DFT results

At the r2SCAN ΔSCF on r2SCAN+rVV10 geometries level, a C atom (bonded to H, O and 2 C) of intact adsorbed AlMe2(OiPr) on bare Ge(100), with buckled dimers (p(2×2)) (coverage 0.78 per nm²) (remark: its lab check passed, but had no case like this) shows a core-level C 1s binding energy (from the vacuum level of the adsorbate-free surface, calibrated to one measured line) of 291.26 eV.
According to PBEsol ΔSCF on r2SCAN+rVV10 geometries, a C atom (in CH3Cl2Si; bonded to 3 H and Si) of reacted SiMeCl3 (split into CH3Cl2Si (on Hf and O) and Cl (on Hf)) on HfO2(-111) (monoclinic, clean surface) (coverage 0.76 per nm²) (remark: its lab check passed, but had no case like this; other products may be lower) has a core-level C 1s binding energy (from the vacuum level of the adsorbate-free surface, calibrated to one measured line) of 290.17 eV.
At the HSE06 ΔSCF on r2SCAN+rVV10 geometries level, a C atom (bonded to O and 2 C; one of 2 alike) of intact adsorbed hexafluoroacetylacetone (enol) on fluorinated wurtzite ZnO(10-10), with 11.9 F per nm² (coverage 0.75 per nm²) (remark: its lab check passed, but had no case like this; the surface is metastable, as it has a lower form; at best metastable, as a reacted form is lower; a bond of the surface opens; less sure, as electrons probably drifted into a level that the hole pulls down) shows a core-level C 1s binding energy (from the vacuum level of the adsorbate-free surface, calibrated to one measured line) of 294.83 eV.
According to RPBE ΔSCF on r2SCAN+rVV10 geometries, a C atom (bonded to H and 2 C, and to 3 Mo of the surface) of intact adsorbed MgCp2 on bare Mo(110) slab (coverage 0.89 per nm²) (remark: its lab check passed, but had no case like this; partly dissociated, with a bond stretched by over 18%) has a core-level C 1s binding energy (from the Fermi level, calibrated to one measured line) of 284.96 eV.
At the LAK ΔSCF on r2SCAN geometries level, a C atom (bonded to 6 Ti at 2.03 to 2.16 Å; 4.1 Å from the defect's centre; 2.0 Å into the electrode from the electrode's outer plane) at N on C's site (2.1 Å into the electrode from the electrode's outer plane) in a stack of monoclinic HfO2(001) between Ti3AlC(001) electrodes (remark: atoms' shifts narrowly missed their lab check; one small model of the interface; the stack's own moments are left out) shows a core-level C 1s binding energy (from the Fermi level, calibrated to one measured line) of 282.05 eV and a core-level C 1s binding-energy shift (relative to the mean line inside the electrode without the defect) of 0.05 eV.
At the r2SCAN ΔSCF on r2SCAN+rVV10 geometries level, a C atom (bonded to H and 2 O) of intact adsorbed HCOOH on bare Cu(100) slab (coverage 0.99 per nm²) shows a core-level C 1s binding energy (from the Fermi level, calibrated to one measured line) of 287.67 eV.
At the r2SCAN ΔSCF on r2SCAN+rVV10 geometries level, a C atom (in C6H18HfN3; bonded to 3 H and N; one of 6 alike) of the adsorbed product of the step C-H* + Hf(NMe2)4 → C-Hf(NMe2)3* + HNMe2 on diamond(111) slab whose top C atoms each bear a single H (coverage 1.14 per nm²) (remark: its lab check passed, but had no case like this; the product may have lower forms) shows a core-level C 1s binding energy (from the vacuum level of the adsorbate-free surface, calibrated to one measured line) of 290.30 eV, a core-level C 1s binding-energy shift (relative to the substrate's own line) of 2.11 eV, an initial-state part of the C 1s shift (relative to the substrate's own line) of 0.91 eV and a final-state (screening) part of the C 1s shift (relative to the substrate's own line) of 1.20 eV.
At the RPBE ΔSCF on r2SCAN+rVV10 geometries level, a C atom (bonded to H and 2 C, and to Ru of the surface) of intact adsorbed 2,2,6,6-tetramethyl-3,5-heptanedione (enol) on bare Ru(0001) (coverage 0.63 per nm²) (remark: its lab check passed, but had no case like this) shows a core-level C 1s binding energy (from the Fermi level, calibrated to one measured line) of 284.21 eV.
According to PBEsol ΔSCF on r2SCAN+rVV10 geometries, a C atom (in C12H21O2Ti; bonded to 3 C and Ti; one of 5 alike) of the adsorbed product of the step O-H* + Ti(C5Me5)(OMe)3 → O-Ti(C5Me5)(OMe)2* + MeOH on hydroxylated (001) face of anatase-phase TiO2 bearing 4.7 terminal OH groups per square nanometer (coverage 0.78 per nm²) (remark: its lab check passed, but had no case like this; the real surface's full reconstruction is left out; the product may have lower forms) has a core-level C 1s binding energy (from the vacuum level of the adsorbate-free surface, calibrated to one measured line) of 289.86 eV.
At the r2SCAN ΔSCF on r2SCAN+rVV10 geometries level, a C atom (bonded to H and 2 C, and to Ta of the surface; C-C 1.36 to 1.47 Å, C-surface Ta 2.85 Å; one of 2 alike) of intact adsorbed MgCp2 on distorted, bare (100) slab of cubic TaN (coverage 0.65 per nm²) (remark: its lab check passed, but had no case like this; the thin slab distorts; the surface is metastable, as it has a lower form; partly dissociated, with a bond stretched by over 18%; the slab is probably too thin, so it may be 0.4 eV off) shows a core-level C 1s binding energy (from the Fermi level, calibrated to one measured line) of 284.57 eV.
According to HSE06 ΔSCF on r2SCAN+rVV10 geometries, a C atom (bonded to 2 H, O and C; C-O 1.41 Å, C-C 1.51 Å; one of 2 alike) of intact adsorbed Si(OEt)4 on bare (0001)-oriented β-Si3N4 surface (coverage 0.67 per nm²) (remark: its lab check passed, but had no case like this; the surface is metastable, as it has a lower form; partly dissociated, with a bond stretched by over 18%) has a core-level C 1s binding energy (from the vacuum level of the adsorbate-free surface, calibrated to one measured line) of 292.50 eV.
At the r2SCAN ΔSCF on r2SCAN+rVV10 geometries level, a C atom (in a molecule with no bond to the surface; bonded to N and 3 C; one of 2 alike) of intact adsorbed W(NtBu)2(NMe2)2 on surface-hydroxylated (0001) α-Al2O3 (areal density of bridging OH = 15.3 nm⁻²) (coverage 0.73 per nm²) (remark: its lab check passed, but had no case like this) shows a core-level C 1s binding energy (from the vacuum level of the adsorbate-free surface, calibrated to one measured line) of 290.35 eV.